When SbS2 (space group R-3m) is calculated with r2SCAN, the magnetic moment is 0.00 μB/atom.
When sodium fluoborate (space group I41/a, no. 88) is calculated with HSE06, the calculated least direct gap is 10.28 eV and the density is 2.68 g/cm³. Measurements on NaBF4 (ferruccite, Cmcm) find a density of 2.4 g/cm³.